Calculated properties

We ran EAM (force field) on hcp aluminium (uniaxially strained by -1.6% along [0001]) and found that its E(ε) − E(0) is 0.591 meV/atom and its uniaxial normal stress (compression negative) is -0.679 GPa.
We ran PBEsol on Cs2HfCl4Br2 (C2/m) (+3% biaxial strain in the (100) plane) and found that its E(ε) − E(0) is 2.786 meV/atom and its mean in-plane stress (negative in compression) is 0.385 GPa.
When Ba2PbSnSe3S (Pm) (+1% uniaxial strain along [001]) is calculated with PET-OMat-S (machine-learned potential), the E(ε) − E(0) is 0.266 meV/atom and the uniaxial normal stress (compression negative) is 0.243 GPa.
When rhombohedral SrCaZrPbO6 (R3) (uniaxially strained by +0.8% along [1-100]) is calculated with r2SCAN, the E(ε) − E(0) is 0.514 meV/atom and the uniaxial normal stress (compression negative) is 1.462 GPa.
We ran PET-OMAD-S (machine-learned potential) on 15R-zinc monosulfide ((0001) biaxial strain, ε = +0.8%) and found that its E(ε) − E(0) is 1.161 meV/atom and its mean in-plane stress (negative in compression) is 1.188 GPa.
When tetragonal Al3NAs2 (I-4m2) ((001) biaxial strain, ε∥ = +4.5%, ε⊥ = 0) is calculated with LDA, the E(ε) − E(0) is 48.28 meV/atom and the mean in-plane stress (negative in compression) is 9.163 GPa.
We ran optB88-vdW on hexagonal CaCdAsH (P6_3mc) (uniaxially strained by +1.5% along [11-20]) and found that its E(ε) − E(0) is 1.044 meV/atom and its uniaxial normal stress (compression negative) is 1.075 GPa.
When cubic columbium carbide ((110) biaxial strain, ε = +1%) is calculated with MEAM (force field), the E(ε) − E(0) is 4.422 meV/atom and the mean in-plane stress (negative in compression) is 5.900 GPa.
We ran PET-MAD-S 1.6 (machine-learned potential) on monoclinic Ca2HfZrSbP3 (Pm) ((001) biaxial strain, ε = +0.5%) and found that its E(ε) − E(0) is 0.491 meV/atom and its mean in-plane stress (negative in compression) is 0.689 GPa.
When LiSi2P3 (Imm2) (+1.5% shear strain between [001] and [100]) is calculated with rev-vdW-DF2, the E(ε) − E(0) is 0.599 meV/atom and the stress in shear is 0.665 GPa.
We ran Tersoff (force field) on zinc-blende SiGe (uniaxially strained by +0.5% along [110]) and found that its E(ε) − E(0) is 0.242 meV/atom and its uniaxial normal stress (compression negative) is 0.730 GPa.
When zinc-blende InP (F-43m) (+1.6% uniaxial strain along [110]) is calculated with PBEsol, the E(ε) − E(0) is 1.731 meV/atom and the uniaxial normal stress (compression negative) is 1.360 GPa.
We ran MACE-MPA-0 (machine-learned potential) on Co4Al3Ge (P4/mmm) (-3% biaxial strain in the (001) plane) and found that its E(ε) − E(0) is 18.92 meV/atom and its mean in-plane stress (negative in compression) is -8.349 GPa.
We ran optB88-vdW on tetragonal Tl2CdZnF6 (P4/mmm) ((001) biaxial strain, ε = -1.2%) and found that its E(ε) − E(0) is 2.105 meV/atom and its mean in-plane stress (negative in compression) is -1.748 GPa.
When orthorhombic Hf2ZrTiO8 (Cmm2) ((001) biaxial strain, ε∥ = +2.4%, ε⊥ = 0) is calculated with r²SCAN+rVV10, the E(ε) − E(0) is 19.54 meV/atom and the mean in-plane stress (negative in compression) is 10.21 GPa.
We ran Tersoff (force field) on GeSi3 (Cmcm) (-1.5% biaxial strain in the (001) plane) and found that its E(ε) − E(0) is 5.780 meV/atom and its mean in-plane stress (negative in compression) is -3.051 GPa.
We ran HSE06 on rhombohedral MgHg6Se5Te2 (R3m) ((0001) biaxial strain, ε = -1.6%) and found that its E(ε) − E(0) is 4.062 meV/atom and its mean in-plane stress (negative in compression) is -1.320 GPa.
We ran CHGNet 0.3.0 (machine-learned potential) on WO3 (Pbcn) (+1% uniaxial strain along [100], other dimensions held) and found that its E(ε) − E(0) is 1.187 meV/atom and its uniaxial normal stress (compression negative) is 2.211 GPa.
We ran PBEsol on hexagonal magnesium carbodiimide (P6_3/mmc) (-3.6% axial strain along [1-100] at fixed cross-section) and found that its E(ε) − E(0) is 7.284 meV/atom and its uniaxial normal stress (compression negative) is -5.837 GPa.
When hexagonal barium nickel trioxide (P6_3mc) (uniaxially strained by -3% along [11-20]) is calculated with mBEEF, the E(ε) − E(0) is 5.799 meV/atom and the uniaxial normal stress (compression negative) is -4.179 GPa.
When CuInAl3GaO8 (R3m) (-1.5% biaxial strain in the (0001) plane, other dimensions held) is calculated with r2SCAN, the E(ε) − E(0) is 6.390 meV/atom and the mean in-plane stress (negative in compression) is -6.958 GPa.
We ran rev-vdW-DF2 on rhombohedral magnesium telluride (R-3m) ((0001) biaxial strain, ε = +1%) and found that its E(ε) − E(0) is 1.524 meV/atom and its mean in-plane stress (negative in compression) is 0.723 GPa.
When B2NP (P-4m2) (-3% biaxial strain in the (110) plane) is calculated with PET-OMat-S (machine-learned potential), the E(ε) − E(0) is 27.21 meV/atom and the mean in-plane stress (negative in compression) is -17.56 GPa.
When rhombohedral GaBP2 (R3m) (uniaxially strained by -1.5% along [1-100]) is calculated with rev-vdW-DF2, the E(ε) − E(0) is 2.118 meV/atom and the uniaxial normal stress (compression negative) is -2.857 GPa.
We ran r²SCAN+SOC on tetragonal AgHg2InS4 (I-42m) (+3% axial strain along [001] at fixed cross-section) and found that its E(ε) − E(0) is 4.830 meV/atom and its uniaxial normal stress (compression negative) is 2.026 GPa.
When Mg2SeTe (R-3m) (+1% uniaxial strain along [1-100]) is calculated with PET-OMat-S (machine-learned potential), the E(ε) − E(0) is 0.614 meV/atom and the uniaxial normal stress (compression negative) is 0.836 GPa.
When chalcopyrite cadmium germanium diarsenide (I-42d) (uniaxially strained by -1.5% along [110]) is calculated with r2SCAN, the E(ε) − E(0) is 1.464 meV/atom and the uniaxial normal stress (compression negative) is -1.250 GPa.
When orthorhombic Cu3Ni3Sn2 (Fmmm) ((100) biaxial strain, ε = +1.5%) is calculated with PET-OMat-S (machine-learned potential), the E(ε) − E(0) is 1.859 meV/atom and the mean in-plane stress (negative in compression) is 1.453 GPa.
When ferroelectric lithium metaniobate (R3c) ((0001) biaxial strain, ε = -0.5%) is calculated with PBEsol, the E(ε) − E(0) is 0.514 meV/atom and the mean in-plane stress (negative in compression) is -1.131 GPa.
We ran r2SCAN on InGa2N3 (I-4m2) (-1.5% uniaxial strain along [001]) and found that its E(ε) − E(0) is 1.250 meV/atom and its uniaxial normal stress (compression negative) is -1.947 GPa.
When trigonal AgSnGaF6 (P3) ((0001) biaxial strain, ε∥ = +3%, ε⊥ = 0) is calculated with SevenNet-l3i5 (machine-learned potential), the E(ε) − E(0) is 6.174 meV/atom and the mean in-plane stress (negative in compression) is 2.049 GPa.
We ran PBEsol on rhombohedral KHBr2 (R-3m) (uniaxially strained by -3.6% along [1-100]) and found that its E(ε) − E(0) is 0.487 meV/atom and its uniaxial normal stress (compression negative) is -0.105 GPa.